First-principles data

Q: What does DFT (r2SCAN) give for L12 Ni3Sn (space group Pm-3m)?
A: The total magnetic moment per atom is 0.00 μB per atom.

Task: estimate the r2SCAN+rVV10 result for Be2InTaN4(110) surface (space group I-42m).
Answer: IP 5.93 eV

Q: What does r2SCAN+rVV10 give for Hf6Sn2C5 (space group R-3m)?
A: The theoretical VBM–CBM gap is 0.00 eV.

Task: estimate the r2SCAN+rVV10 result for NaBa2La4Zn14Al6 (space group I4/mmm).
Answer: bulk modulus B 39 GPa

Task: estimate the r2SCAN+rVV10 result for AgMgInTe3 (space group C2221).
Answer: formation energy from the elements -0.55 eV/atom

Q: What does hybrid DFT (HSE06) give for (NH4)2Cd(NH3)2(C2O4)Cl2 (space group P2/c)?
A: The theoretical min. direct gap is 5.10 eV and the theoretical band gap in the presence of spin-orbit coupling is 4.84 eV.

Task: estimate the r2SCAN+rVV10 result for Ta3MoGa2C3 (space group R3m).
Answer: total magnetic moment per atom 0.00 μB per atom

Q: What does HSEsol give for BaIn4O7 (space group Cmcm)?
A: The volume per atom is 13.7 Å3/atom.

Q: What does hybrid DFT (HSE06) give for FeSi16H12 (space group P-1)?
A: The theoretical VBM–CBM gap is 2.28 eV.

Q: What does DFT (r2SCAN) give for the (112) surface of TaMnSi (space group Pnma)?
A: The work function φ is 4.48 eV.

Q: What does r2SCAN+D4 give for Pt2GaSe6 (space group C2/m)?
A: The density ρ is 8.28 g/cm3, the energy relative to competing phases is 53 meV atom⁻¹ and the DOS at the Fermi level is 0.35 per eV per atom.

Q: What does the study of adsorption in HSE06+D4 (starting from r2SCAN's structures) give for LaBi2CuO4Br2(010) surface (space group C222)?
A: The HSE06-D4 adsorption energy of CO is -0.85 eV.

Task: estimate the DFT (r2SCAN) result for Sr3AlP3 (space group P63/m).
Answer: formation energy from the elements -1.19 eV/atom

Task: estimate the DFT (r2SCAN) result for In6S7 (space group P21/m).
Answer: G 22 GPa and modulus of elasticity in tension 57 GPa

Task: estimate the DFT (r2SCAN) result for HfTiTc (space group I4mm) (spin-unpolarized).
Answer: formation energy from the elements -0.35 eV/atom

Q: What does r2SCAN+rVV10 give for BaCdSiTe4 (space group Ama2)?
A: The bulk modulus B is 20 GPa.

Q: What does DFT (r2SCAN) give for the (114) surface of D022 NbPd3 (space group I4/mmm)?
A: The specific surface energy is 2.18 J/m2.

Q: What does DFT (r2SCAN) give for Sr5Ge2(111) surface (space group C2/c)?
A: The specific surface energy is 0.52 J/m2.

Q: What does r2SCANh give for SrAl2Si2C4 (space group P4/m)?
A: The theoretical VBM–CBM gap is 1.72 eV.

Q: What does DFT (r2SCAN) give for FeV3N4 (space group P-6m2)?
A: The bulk modulus B is 293 GPa.

Q: What does r2SCAN+rVV10 give for Y4PoTe5 (space group Fdd2)?
A: The density ρ is 5.71 g/cm3, the energy relative to competing phases is 0 meV atom⁻¹ and the energy of cohesion is 4.86 eV/atom.

Task: estimate the DFT (r2SCAN) result for TaIrB3(131) surface (space group Cmcm).
Answer: work function φ 4.73 eV

Task: estimate the hybrid DFT (HSE06) result for KNbO3 (potassium niobate) (space group P4mm).
Answer: theoretical VBM–CBM gap 2.91 eV

Q: What does r2SCAN+rVV10 give for the (100) surface of Gd5IrSb4 (space group I4/m)?
A: The specific surface energy is 0.96 J/m2.